Calculated properties

CaCo<sub>4</sub>P<sub>2</sub> in P4<sub>2</sub>/mnm; DFT-LDA; density of states within about 0.4 eV of the Fermi level: 1.006 states/eV per atom
In<sub>2</sub>Al<sub>2</sub>Se<sub>3</sub>Te in Pm; rev-vdW-DF2; mean electron effective mass: 0.18 electron masses
In2GaAs2Sb in I-4m2; optB86b-vdW (remark: doubtful: it includes the strain energy of another functional's geometry); formation energy: -0.13 eV per atom
TiNi<sub>2</sub>Ga in P4/mmm, point defect V<sub>Ti</sub>[0], 32-site supercell; vdW-DF2; density of states within about 0.4 eV of the Fermi level: 0.785 states/eV per atom
In<sub>2</sub>Al<sub>3</sub>Sb<sub>5</sub> in Imm2, (100) face, t<sub>film</sub> = 8.9 Å; HSE06 hybrid DFT; ionization potential: 5.16 eV
CuSiO3 in Pmma, Sc substituting for Cu, 8.33% Sc; r²SCAN+D3(BJ) (remark: not the ground state); lattice constant a: 8.695 Å; lattice constant b: 2.822 Å; lattice constant c: 4.655 Å; mean distance from the doped site to its 4 nearest neighbours: 2.003 Å; change in volume per atom: 1.580 %
NiFe<sub>2</sub>Se<sub>4</sub> in C2/m, (001) face, t<sub>film</sub> = 10.4 Å; DFT (PBEsol); density of states within about 0.2 eV of the Fermi level: 0.918 states/eV per atom; spin polarisation near the Fermi level: -19.79 %; largest spin moment on one atom: 2.099 μB
ScTiIrCo in F-43m; DFT-LDA; density of states within about 0.4 eV of the Fermi level: 0.789 states/eV per atom; spin polarisation near the Fermi level: 6.29 %; largest spin moment on one atom: 0.598 μB
Hf<sub>2</sub>Rh<sub>6</sub>C in Fm-3m, (111) face, t<sub>film</sub> = 9.2 Å; HSE06 hybrid DFT; work function: 5.12 eV
Ag<sub>5</sub>SnP<sub>2</sub>Se<sub>8</sub> in P1, dopants on nearby sites; DFT-LDA; calculated widest gap near the Fermi level: 0.750 eV; calculated gap between filled and empty levels: 0.750 eV
HfZr<sub>3</sub>Se<sub>8</sub> in R-3m, point defect Li<sub>i</sub>[0], 24-atom supercell, elemental reference states; HSE06+D3(BJ) (remark: doubtful: it includes the strain energy of another functional's geometry); formation energy: -1.93 eV
Ta4FeRh in P4/mcc; r2SCAN meta-GGA; lattice constant a: 6.142 Å; lattice constant c: 5.160 Å; density: 15.05 g/cm³; mean distance to the nearest neighbour: 2.572 Å; shortest distance between two atoms: 2.571 Å
GaN, point defect Pt<sub>Ga</sub>, 1 in every 18 substituted; r2SCAN meta-GGA; lattice constant a: 3.197 Å; lattice constant c: 5.217 Å; mean distance from the doped site to its 4 nearest neighbours: 2.110 Å; change in volume per atom: 1.528 %
Bi2Te3-type In<sub>2</sub>Te<sub>3</sub> in R-3m, point defect P<sub>In</sub>, 1 in every 14 substituted; rVV10 (remark: doubtful: it relaxed to a cell whose proportions differ from the given one's by over 8%); density of states within about 0.4 eV of the Fermi level: 0.382 states/eV per atom
In<sub>3</sub>Ga<sub>3</sub>Al<sub>2</sub>P<sub>8</sub> in P-4, point defect P<sub>Ga</sub>[0] (site 2 of 2), 32-site supercell; HSE06 hybrid DFT; calculated gap between filled and empty levels: 0.000 eV; largest spin moment on one atom: 0.000 μB
Ag4Zn4InGa3 in P3m1; r2SCAN meta-GGA; density of states within about 0.4 eV of the Fermi level: 0.322 states/eV per atom; highest zone-centre vibration of the computed cell: 186.5 cm⁻¹
PtSnSe in Pca21, (100) surface, 12.5 Å film; mBEEF (remark: doubtful: it includes the strain energy of another functional's geometry); surface energy: 0.92 J/m²
InGa2As3 in C2, (100) surface, 6.1 Å film; r2SCAN meta-GGA; surface energy: 0.69 J/m²
Sc<sub>2</sub>Mn<sub>3</sub>Zn<sub>2</sub>Cd<sub>2</sub> in Fmm2; DFT-LDA; density of states within about 0.4 eV of the Fermi level: 0.831 states/eV per atom
MgCuZn<sub>2</sub>Se<sub>4</sub> in I-42m; r2SCAN meta-GGA; formation energy: -0.77 eV per atom
Rh<sub>4</sub>CuNiAl<sub>6</sub> in C2/m; AM05 (remark: doubtful: the cells may differ in a second way, such as a distortion that only some of them made, so their differences needn't come from the stated change); density of states within about 0.4 eV of the Fermi level: 0.396 states/eV per atom
Ru<sub>3</sub>Ge in P6<sub>3</sub>/mmc; HISS; calculated band gap: 0.00 eV
Na<sub>2</sub>PdS<sub>2</sub> in Cmc2<sub>1</sub>, point defect Pb<sub>Na</sub> (7-fold site), 1 in every 12 substituted; r2SCAN meta-GGA; calculated widest gap near the Fermi level: 1.089 eV; calculated gap between filled and empty levels: 0.000 eV
TiMo3Ge7Si in Pm; MS-B86bl; density of states within about 0.4 eV of the Fermi level: 0.407 states/eV per atom
Mg<sub>2</sub>Cu<sub>4</sub>Si<sub>2</sub>S<sub>2</sub>SbTe<sub>5</sub> in P1, middle dopant–dopant configuration; SevenNet-l3i5+D3(BJ) (machine-learned potential); interaction energy of the pair (negative for attraction): 0.123 eV
CsCdTlCl<sub>6</sub> in P312, point defect Kr<sub>i</sub>[0], 27-atom supercell, elemental reference states; DFT (PBEsol); formation energy: 0.42 eV
Ca<sub>2</sub>Ga<sub>2</sub>O<sub>5</sub> in Ima2, point defect Se<sub>O</sub> (6-fold site), 1 in every 20 substituted; r2SCAN meta-GGA; substitution energy: 5.18 eV
tetragonal AgInSe<sub>2</sub>, point defect Na<sub>Ag</sub>, 1 in every 8 substituted; HSE06 hybrid DFT; calculated widest gap near the Fermi level: 1.101 eV; calculated gap between filled and empty levels: 1.101 eV [measured: undoped AgInSe2 (chalcopyrite, I-42d): band gap 1.24 eV (300 K)]
Hf<sub>3</sub>Pb in P6<sub>3</sub>/mmc; HSE06 hybrid DFT; density of states within about 0.4 eV of the Fermi level: 0.652 states/eV per atom
YScAlN<sub>3</sub> in P3m1, point defect Zn<sub>Al</sub> (site 1 of 2), 1 in every 8 substituted; r²SCAN+D3(BJ) (remark: doubtful: the moment doesn't fit the electron count, so bands are partly filled on this k-mesh); net spin moment of the cell: 0.861 μB; largest spin moment on one atom: 0.086 μB
glaserite-type Rb<sub>3</sub>NaRu<sub>2</sub>O<sub>8</sub>, point defect F<sub>O</sub> (2-fold site), 1 in every 24 substituted; DFT (PBEsol); net spin moment of the cell: 11 μB; largest spin moment on one atom: 0.843 μB
Rh2Ni3 in R-3m, (10-11) surface, 4.5 Å film; r2SCAN meta-GGA (remark: doubtful); work function: 4.67 eV